Simulation summary

The (001) surface plane of ThLi2Ge2 in I4/mmm was studied in RPBE, where its non-dissociative N2 adsorption energy with the RPBE functional equals -0.89 eV. BiLa3O in Pm-3m was studied in r²SCAN+rVV10, where its crystallographic density Dx equals 8.29 g cm⁻³, its energy relative to competing phases equals 99 meV/atom, its E_coh per atom equals 5.33 eV/atom and its electronic DOS g(EF) equals 1.01 per eV per atom. cubic strontium titanate in Pm-3m was studied in r2SCAN, where its crystallographic density Dx equals 5.11 g cm⁻³, its energy relative to competing phases equals -46 meV/atom and its E_coh per atom equals 6.45 eV/atom. Experiment gives it a density of 5.11 g/cm³ (theoretical full density). Within r²SCAN+rVV10, RbK2BiSe3 in P213 is found to have a net spin moment of 0.00 μB/atom. Ir2CsAs2 in I4/mmm was studied in r²SCAN+rVV10, where its compression modulus equals 65 GPa. CeLaO2 in C2/m was studied in r2SCAN, where its average volume per atom equals 19.7 Å³ per atom. wurtzite-stannite copper zinc silicon selenide was studied in r2SCAN, where its compression modulus equals 71 GPa. Within r2SCAN, BiRh2Y5 in I4/mcm is found to have an average volume per atom of 25.9 Å³ per atom.